DFT results

As3 La4 N2 Sr2 (I4/mmm, tetragonal) by r²SCAN+rVV10 -> energy of formation -1.49 eV per atom
Co2 Cr3 O12 (Pbcn, orthorhombic) by r²SCAN+U -> energy of formation -1.42 eV per atom
Ac1 K2 Na2 O4 (C2/m, monoclinic) by DFT-r2SCAN -> energy of formation -1.88 eV per atom
Ba1 Ca2 O5 Pt1 (Immm, orthorhombic) by DFT-r2SCAN -> energy of formation -2.36 eV per atom
PdPt14Sb (Cmmm) by DFT-r2SCAN -> energy of formation -0.06 eV per atom
HfPt9Zn2 (P4/mmm) by DFT-r2SCAN -> energy of formation -0.65 eV per atom
Co1 Ir1 Nb1 Zn1 (F$\bar{4}$3m, cubic) by DFT-r2SCAN -> energy of formation -0.39 eV per atom
Nb2 Ti5 (C2/c, monoclinic) by DFT-r2SCAN -> energy of formation 0.08 eV per atom
C$_{18}$H$_{24}$Br$_{4}$I$_{2}$S$_{8}$ (C2/m, monoclinic) by r²SCAN+rVV10 -> energy of formation -0.06 eV per atom
KLiHgSe2 (C2/m) by r²SCAN+rVV10 -> energy of formation -0.97 eV per atom
Ga1 Ni1 V1 (P$\bar{6}$2m, hexagonal) by DFT-r2SCAN -> energy of formation -0.28 eV per atom
NbSi (Pnma) by DFT-r2SCAN -> energy of formation -0.59 eV per atom